First-principles data

DFT-r2SCAN predicts that interstitial Ag (Agᵢ) in Zr₄GaC₂ [Cmcm] has a binding energy (BE) of one additional Ag atom of -4.01 eV, a relaxation volume Ω_rel of an interstitial silver atom of 20.9 Å3 and a Δμ_tot of the cell upon incorporation of a single Ag atom of 0.00 μ_B.
DFT-r2SCAN gives the BaPbCl₂F₂ (110) surface [P4mm] a surface energy of 0.40 J m⁻².
DFT-r2SCAN gives Zr₃AlN [Cmcm] an elongation of the Wulff shape of 1.01, a flatness of the equilibrium crystal habit of 1.05, an area fraction of the dominant facet family in the Wulff shape of 29 %, a Wulff-averaged surface energy of 1.977 J m⁻², an E_form (5 nm NP) of -0.822 eV per atom and a sphericity of the Wulff shape of 0.95.
DFT-r2SCAN predicts that Ag₁₆Cu₈MoP₇Se₃₂ [P1] has a V/N of 23.0 Å3/atom.
DFT-r2SCAN predicts that the Sc₅Ge₄ (201) surface [Cmce] has a surface energy of 1.43 J m⁻².
DFT-r2SCAN gives a neutral Co-site vacancy (V_Co) in Co₂FeAl [Fm-3m] a total magnetic moment difference (cell with one vacancy minus perfect cell) of -1.63 μ_B.
r²SCAN+rVV10 predicts that the La₂IrGa (10-2) surface [P2₁/m] has a surface energy of 1.01 J m⁻².
DFT-HSE06 gives Ca₂ScGaO₅ [Ima2] a calculated band gap of 4.51 eV.